Within PBE+rVV10L, NbLaO4 [#31] (remark: doubtful: it includes the strain energy of another functional's geometry) is found to have a formation enthalpy of -2.9 eV atom⁻¹.